Computed values

Formula; Symmetry; Case; Functional; Remark; E_surf [J m-2]
PdO2; P-3m1; (0001)-oriented surface; r²SCAN+rVV10; -; 0.24
V2MgO6; C2/m; (111)-oriented surface; r2SCAN; -; 0.58
CoOs3Si4; Im-3m; (100) surface; r2SCAN; -; 1.54
PtKO3; Pn-3; (100)-oriented surface; r2SCAN; -; 0.91
Al2Zr; Fd-3m; (210)-oriented surface; r2SCAN; -; 1.87
CaBi4Si3O13; P63; (11-22) surface; r2SCAN; perhaps lowered by a distortion; 1.03
Ta8Zr3C7; C2/m; (40-3)-oriented surface; r2SCAN; -; 2.16
Ti4ON3; Pm-3m; (100) surface; r2SCAN; -; 1.40
Y5Ge3; P63/mcm; (10-12) surface; r2SCAN; -; 1.16
In2O3; Pnma; (013)-oriented surface; r2SCAN; perhaps lowered by a distortion; 0.87
ScHf5Pd16Si7; Pmm2; (001) surface; r2SCAN; -; 1.67
Na2CuS2O8; P-1; (001)-oriented surface; r²SCAN+U+rVV10; -; 0.28
NaLiTlMgSbSe4; R3m; (11-20) surface; r²SCAN+rVV10; -; 0.52
Zn3ScAs3; P63mc; (10-10)-oriented surface; r2SCAN; -; 0.49
CdMg2F6; Pbcn; (211)-oriented surface; r²SCAN+rVV10; -; 0.90
Re5W3Zr4; R-3m; (11-20)-oriented surface; r2SCAN; -; 3.03